Calculated properties

LAK on r2SCAN geometries predicts that an O atom (bonded to 2 Ga and 1 Zn; 2.70 Å from the defect) at an O vacancy (charge 0; the missing O was bonded to 1 In and 2 Ga; nearest metals Ga at 1.8 Å, In at 1.8 Å, Ga at 2.8 Å, Ga at 3.3 Å and Zn at 3.3 Å) in a-In–Ga–Zn–O with cation ratio In:Ga:Zn = 1:3:2 (remark: such values missed their lab check; a learned potential made the glass) has an electric quadrupole coupling constant C_Q of the O-17 nucleus of 5.29 MHz.
r²SCAN gives an O atom (of a hydroxyl; neighbours Ga at 2.00 Å (which has 5 O), Zn at 2.04 Å (4 O), In at 2.35 Å (6 O); H at 0.974 Å; 0.97 Å from the defect) at interstitial H (charge +1; as a hydroxyl; nearest metals Ga at 2.4 Å, In at 2.5 Å, Zn at 2.6 Å, Zn at 2.7 Å and In at 3.2 Å) in a-In–Ga–Zn–O with cation ratio In:Ga:Zn = 2:1:3 (remark: such values missed their lab check; a learned potential made the glass; includes a lasting rearrangement of the glass) an electric quadrupole coupling constant C_Q of the O-17 nucleus of -5.55 MHz and a quadrupole asymmetry parameter η of 0.26.
TASK on r2SCAN+rVV10 geometries gives 2H-MoTe2 (P63/mmc) with As on 1% of the Te sites (2.6×10²⁰ cm⁻³) (bulk layered crystal, periodic array of neutral dopants, at the undoped r2SCAN+rVV10 lattice, no spin-orbit coupling) (remark: not checked against measurements) an energy of the K conduction valley above the CBM, undoped host of 0.026 eV, a shift on doping of the K conduction valley relative to the conduction band minimum of -0.012 eV, an undoped-host depth of the valence-band extremum at K below the valence-band edge of 0.038 eV and a change upon doping in how far the K valence valley lies below the VBM of 0.046 eV.
HSE06 gives carbon incorporated on the silicon sublattice in β-Si3N4 (spin magnetic moments of 1 and 0 μB in charge states -1 and -2, respectively) (remark: one charge is never the lowest (negative U); such barriers missed their lab check, and real ones can be far lower) a classical electron capture barrier at charge -1 from the configuration coordinate diagram of 0.00 eV, a ΔEb for e⁻ capture (Marcus), initial charge state -1 of 0.01 eV and a Marcus-theory energy barrier to hole capture, initial charge -2 of 0.82 eV.